[r2SCAN+rVV10] orthorhombic CuSe2(010)/cubic pyrochlore Ca2Nb2O7(110) interface: shortest distance across the interface = 2.11 Å, interface dipole barrier = 0.76 eV
[r2SCAN+rVV10] cubic Rb3AuO(110)/mullite-type Bi2Al4O9(010) interface: work per unit area to separate the interface into two free surfaces = 1.40 J m⁻², shortest distance across the interface = 2.07 Å, interface dipole barrier = -1.89 eV
[r2SCAN with HSE06 band edges] GaN(000-1) with a VIr overlayer (remark: this method failed its lab check): φBn = 0.28 eV, φBp = 2.87 eV
[r2SCAN+rVV10 with HSE06 band edges] F-43m AlAs(110) on I-42d CuInSe2(110) (remark: this method missed its lab check): barrier height for electrons going from CuInSe2 to AlAs = 0.95 eV